DFT results

formula & space group & case & theory & result \\
\hline
hexagonal Mo$_{2}$NbReS$_{8}$ & P$\bar{6}$m2, No. 187 & (0001) biaxial strain, ε$_{∥}$ = -2.25%, ε$_{⊥}$ = 0 & PBE+D3(BJ) & avg. NN distance r$_{NN}$ 2.402 angstrom; d$_{min}$(Mo–first shell) 2.392 angstrom; maximum distance from Mo to its first-shell neighbors 2.397 angstrom \\
trigonal CdMg$_{3}$S$_{3}$Se$_{3}$Zn$_{2}$ & P31m, No. 157 & - & HSE06@PBE & calculated energy band gap 2.83 eV \\